Simulation summary

polar o-phase (Pca21) HfO$_{2}$(001) with RhAl(110) top and bottom contacts shorted together, sharp-interface monodomain model, 8 cation planes, RhAl (CsCl prototype) strained to the film's in-plane cell, cubic fluorite reference for P
functional: LDA on r2SCAN+rVV10 geometries
remark: not checked against measurements
out-of-plane electric field in the film (negative when opposite to the polarization): 3.5 MV/cm

single ZrSe$_{2}$ sheet on a polar monolayer Al$_{2}$Se$_{3}$ substrate of the α-In$_{2}$Se$_{3}$ structure type, ZrSe$_{2}$ (1×1) on the four-coordinate face of the polar monolayer (1×1), the latter strained to match and polarized toward the interface
functional: r2SCAN+rVV10
remark: not checked against measurements; rough, as the gap is nearly or fully closed
E$_{VBM}$(ZrSe$_{2}$) − E$_{VBM}$(polar layer): -0.823 eV
top of the ZrSe$_{2}$ valence band referred to the vacuum level under the polar layer: -7.768 eV
conduction-band offset (CBO) of ZrSe$_{2}$ with respect to the polar layer: -2.050 eV
conduction-band minimum (CBM) energy of ZrSe$_{2}$, with the vacuum level below the polar layer set to zero: -6.934 eV

hexagonal wurtzite CdSe (P6₃mc) containing 4.9×10²⁰ Cl per cm³ on Se sites, 2.78% of them, periodically repeated neutral impurity, at the pure host's r2SCAN+rVV10 lattice constants, SOC not included
functional: DFT-r2SCAN
remark: not checked against measurements
E$_{F}$ − E$_{CBM}$ of the pure host at equal electron concentration with a homogeneous compensating background charge: 1.100 eV

amorphous Ga-Zn oxide (Ga:Zn = 2:1), Ga atom (neighbours O at 1.89, 1.91, 1.94 and 2.01 Å; H at 1.64 Å; nearest metal Zn at 2.91 Å; 1.64 Å from the defect) at an O vacancy holding one H (charge -1; as H on metal; the missing O was bonded to 3 Ga; nearest metals Ga at 1.5 Å, Ga at 2.0 Å, Zn at 2.7 Å, Ga at 2.8 Å and Zn at 3.4 Å)
functional: DFT-r2SCAN
remark: such values missed their lab check; a learned potential made the glass; metals trap two of the electrons
⁷¹Ga quadrupole coupling C_Q (eQV_zz/h): -13.9 MHz
asymmetry η$_{Q}$ of the quadrupole coupling tensor: 0.54

gaseous La(iPr)2, name: diisopropyllanthanum
functional: ωB97M-V//ωB97X-D3(BJ)
remark: not checked against measurements
AEA: 0.50 eV

reaction H2* + F* → HF* + H* on Si-terminated ZrSi2(021) (axes c < a < b)
functional: harmonic transition-state theory on r2SCAN+rVV10//rev-vdW-DF2
remark: the same calculation in rev-vdW-DF2 missed its lab check on barriers
base-10 logarithm of the per-site forward rate constant in s⁻¹ at 200 °C and unit coverages: 0.4
base-10 logarithm of the per-site forward rate constant in s⁻¹ at 300 °C and unit coverages: 2.6
base-10 logarithm of the per-site forward rate constant in s⁻¹ at 400 °C and unit coverages: 4.1
log10 of the reverse reaction rate per site in s⁻¹ at unit coverages and 300 °C: 7.8

β-Si3N4(10-10) with 4.5 NH2 and 4.5 NH per nm², band of the antisymmetric C-H stretch of CH3 bonded to N (the highest in wavenumber of 3 such; 5 modes per cell) at the reacting site after the step N-H* + Hf(NMe2)4 → N-Hf(NMe2)3* + HNMe2, 1.3 nm² cell
functional: DFT-PBEsol
remark: such values missed their lab check in r2SCAN+rVV10; the product may have lower forms
intensity-weighted band centre (harmonic): 2981 cm⁻¹

adsorbate-free Mo(110), band of the umbrella of CH3 bonded to Si (one mode per cell) at the reacting site before the step F* + SiMe3* → SiMe3F (earlier: SiMe3F dissociates at its bond to F), 1.1 nm² supercell
functional: r2SCAN+rVV10
remark: such values missed their lab check in r2SCAN+rVV10
vibrational frequency in the harmonic approximation: 1240 cm⁻¹
harmonic wavenumber after deuteration (H → D): 969 cm⁻¹

oxygen vacancy (V_O) in amorphous indium antimony oxide with In:Sb = 5:1, averaged across sites
functional: DFT-HSE06
remark: a learned potential made the glass; probably too shallow; leaves out levels buried in the valence band, so may be too shallow; some of its traps are shallow in r2SCAN, and may ionise in a larger cell
occupied Kohn–Sham defect level relative to the CBM, q = 0: -0.94 eV

the reaction AlH(dmap)* → AlH* + dmap* on Al/Cu-terminated η2-CuAl(001) (axes b < c < a), dmap: 1-dimethylamino-2-propoxide
functional: harmonic transition-state theory on rev-vdW-DF2
remark: this method missed its lab check on barriers
decadic logarithm of the forward rate coefficient in s⁻¹ at 200 °C: 0.6
decadic logarithm of the forward rate coefficient in s⁻¹ at 300 °C: 2.7
decadic logarithm of the forward rate coefficient in s⁻¹ at 400 °C: 4.2
log10 of the reverse reaction rate per site in s⁻¹ at unit coverages and 300 °C: 5.7

Ti(N(CH3)2)4 adsorbed on Si-terminated C54-TiSi2(111) precovered with 5.5 I per nm², 1.82 nm² surface supercell
functional: rev-vdW-DF2
remark: this method missed its lab check on clean surfaces; the clean surface was searched harder than the layer; it binds differently on the clean surface
shift in adsorption energy vs. the clean surface (positive if weaker): 1.13 eV

wurtzite ZnO [P63mc], Rh on Zn's site, charge +2, spin 1/2, about Cs symmetry, nucleus: Zn with 4 O at 1.92 to 2.09 Å, 3.0 Å from the atom with the most spin, mean of 2 alike
functional: r2SCAN on HSE06 geometries
remark: the isotropic part lacks core polarization
isotropic part of the zinc-67 hyperfine coupling: -2.60 MHz
axial component (A∥ − A$_{iso}$)/2 of the ⁶⁷Zn hyperfine tensor: 0.16 MHz

ordered Hf$_{0.5}$Zr$_{0.5}$O$_{2}$ [Pc, No. 7], missing hafnium atom, total magnetization (μB): 0 for q = 0, 1 for q = -1
functional: DFT-r2SCAN
remark: the same atoms are lower as another defect; a lower electronic state was found; the carrier changes its orbital on the way; one vibration describes it poorly; the host also self-traps holes; such barriers missed their lab check, and real ones can be far lower
classical thermal barrier for hole capture from the 1D configuration-coordinate model, starting charge state -1: 0.45 eV

α-cristobalite SiO2(101) with 4.9 single silanols per nm², band of the C-O stretch of O bonded to C and Hf (mixed with the Hf-O stretch of O bonded to C and Hf; one mode per cell) at the reacting site after the step O-HfCl3* + tBuOH → O-HfCl2(OtBu)* + HCl (earlier: HfCl4 binds at O-H and loses Cl as HCl), 1.6 nm² cell
functional: rev-vdW-DF2
remark: not checked against measurements; the product may have lower forms
surface-normal component of the infrared intensity per cell: 79 km/mol

W_i in amorphous HfAl$_{2}$O$_{5}$, net charge +4, mean of the cells
functional: DFT-r2SCAN
remark: a learned potential made the glass; a saddle is unconfirmed
Bader charge of W at the transition state of migration: 2.24 e
total spin magnetic moment at the top of the migration barrier: 0.0 μ_B
nearest-neighbor distance of W at the transition state of migration: 1.83 Å
transition-state strain energy of the glass matrix for migration: 16.02 eV

bare In0.5Ga0.5As(110), Cl atom (bonded to Ga of the surface) of reacted SiH2Cl2 (split into ClH2Si (on As) and Cl (on Ga)), coverage 0.69 per nm²
functional: HSE06 ΔSCF on r2SCAN+rVV10 geometries
remark: not checked against measurements; the alloy is an ordered stand-in; other products may be lower
Cl 2p3/2 binding energy minus that of Cl bonded to Si in gaseous SiH$_{2}$Cl$_{2}$: -3.69 eV

SiO$_{2}$/4H-SiC(1$\bar{1}$00) stack, C atom (bonded to 1 C at 1.55 Å and 3 Si at 1.89 to 1.94 Å; bonded to the added C; 1.3 Å into the 4H-SiC from the interface) at C on Si's site (charge -1; spin moment 1 μB; 2.3 Å into the 4H-SiC from the interface) in a stack
functional: r2SCAN ΔSCF on HSE06 geometries
remark: atoms' shifts narrowly missed their lab check; one small model of the interface; the mean of any spin-split line
C 1s XPS peak shift toward higher binding energy relative to the mean line inside defect-free 4H-SiC: 0.22 eV

NbC [Fm-3m], Re on Nb's site
functional: PBEsol on r2SCAN geometries
remark: not checked against measurements; the ideal crystal is unstable in this method
heat of solution of rhenium (references: bulk Re and bulk Nb): 2.67 eV

Al$_{3}$Zr [I4/mmm, No. 139], substrate-free layer, 1.94 nm thick, parallel to the (001) plane, 13-atomic-layer D023 slab, both terminations Al, each cut 2.14 Å above the adjacent Al/Zr layer below it, 300 K, in-plane current along [110]
functional: RPBE on rescaled r2SCAN geometries
remark: not checked against measurements
width-normalized ballistic conductance: 13.0 G₀/nm
Sharvin conductance per unit cross section G$_{Sh}$/A: 0.515 ×10¹⁵ S/m²
(G$_{bal}$/A)/(G$_{bal}$/A)_bulk: 1.22
σ/σ$_{bulk}$ (same constant τ): 1.05

amorphous Ga-Zn oxide (Ga:Zn = 1:1), O atom (bonded to 2 Ga and 2 Zn; to 1 Ga and 2 Zn without the defect; 3.19 Å from the defect) at an O vacancy with one H 2.5 Å away (charge -1; as H on metal; the missing O was bonded to 1 Ga and 2 Zn; the metals nearest to the vacant site are Ga at 1.6 Å, Zn at 1.7 Å, Zn at 2.2 Å, Ga at 2.9 Å and Ga at 3.3 Å)
functional: DFT-r2SCAN
remark: not checked against measurements; a learned potential made the glass; metals trap two of the electrons; without the cell's charged background, about 0.2 eV higher per unit of positive charge; with the core hole its sign may differ
ΔE$_{B}$(O 1s, initial state) with respect to the pristine-film O average: -0.22 eV
O 1s binding energy shift in the initial-state approximation, relative to the same atom without the defect: -0.06 eV

atomic H adsorbed on Al/Sc-terminated Al3Sc(111) precovered with 2.5 acac per nm², 2.03 nm² cell, acac: acetylacetonate
functional: r2SCAN+rVV10//rev-vdW-DF2
remark: the same calculation in rev-vdW-DF2 missed its lab check on clean surfaces
formation energy w.r.t. H$_{2}$ gas: -0.36 eV

zincblende GaAs [F$\bar{4}$3m, No. 216], missing arsenic atom neighboring hydrogen in an interstitial position, spin state with total moment 0 μB for defect charge +2 and 1 μB for defect charge +1, metastable form of the defect at charge +1
functional: HSE06 + one-dimensional multiphonon theory
remark: one charge is never the lowest (negative U); one vibration describes it poorly; such values missed their lab check badly, and real capture can be far faster
direct nonradiative multiphonon electron capture cross section at T = 300 K, initial charge state +2: 1.2e-14 cm²
direct nonradiative multiphonon electron capture cross section at T = 150 K, initial charge state +2: 1e-14 cm²
direct nonradiative multiphonon electron capture cross section at T = 450 K, initial charge state +2: 1.4e-14 cm²
direct multiphonon rate coefficient for electron capture at T = 300 K into the defect with initial charge q = +2: 5.7e-07 cm³/s
local Arrhenius activation energy of the electron-capture cross-section σ$_{n}$ at about 300 K, trap charge +2 before capture: 0.01 eV
direct multiphonon hole capture cross-section at 300 K, charge state +1: 4.9e-16 cm²

isolated W adatom on a freestanding 2H-phase WS$_{2}$ monolayer biaxially stretched by 4%
functional: r2SCAN+rVV10
remark: the adatom has sunk in, nearly as a split interstitial; the same atoms are lower as another defect; not checked against measurements
binding energy of the free neutral atom to the sheet (positive if bound): 2.99 eV

diamond cubic Si [Fd$\bar{3}$m, No. 227], bismuth substitutional, charge 0, spin 1/2, about Td symmetry, nucleus: Si with 4 Si at 2.36 Å, 4.48 Å from the atom with the most spin, mean of 6 alike
functional: DFT-HSE06
remark: the cell is far too small for this state; the isotropic part lacks core polarization
eigenvalue of A(²⁹Si) closest to zero: -24.6 MHz
²⁹Si principal hyperfine coupling constant (intermediate in magnitude): -24.8 MHz
largest-magnitude principal value of the ²⁹Si hyperfine tensor: -25.0 MHz